{"compound": "α-cristobalite SiO₂(101) slab with 4.9 single Si–OH groups per square nanometer of surface", "system": "reaction Mg-O-H* + SiCl4 → Mg-O-SiCl3* + HCl (next cycle's ligand exchange; following O-H* + MgCp2 → O-Mg(C5H5)* + CpH and then O-Mg(C5H5)* + H2O → O-Mg(OH)* + CpH; the grafted Mg is bonded to two O and one OH of the surface), 1.63 nm² cell", "method": "HSE06-D3(BJ)//r²SCAN+rVV10", "remark": "the starting surface has a lower form", "calculated thin-slab band gap including surface states before the reaction [eV]": 6.67, "vacuum-referenced highest occupied level of the unreacted slab [eV]": -8.13, "E_LUMO of the slab vs. vacuum (before the step) [eV]": -1.46, "calculated energy gap of the reacted thin slab including surface states once any gaseous product has left [eV]": 6.88, "E_HOMO − E_vac of the slab after the reaction step with any gaseous product removed [eV]": -8.46, "lowest unoccupied energy level of the product slab with respect to vacuum, without any gaseous by-product [eV]": -1.58}
{"compound": "Si(100)-2×1 with the dangling bond of every dimer atom saturated by one H", "system": "etch step H(g) → H (on the site's neighbour Si), with the surface's Si-Si parted (the first reaction of H• near the Si-Si back bond of (*Si)2(*SiH)SiH; biaxially strained by -2%), 1.14 nm² cell", "method": "HSE06-D3(BJ)//r²SCAN+rVV10", "remark": "its k-points omit Γ, so the gap may be too wide", "calculated band gap of the thin slab before the reaction step, including surface states [eV]": 2.11, "vacuum-aligned HOMO level of the starting slab [eV]": -5.29, "energy of the lowest unoccupied state of the initial slab, referenced to vacuum [eV]": -3.18, "calculated band gap of the thin slab with adsorbed products, including surface states [eV]": 1.02}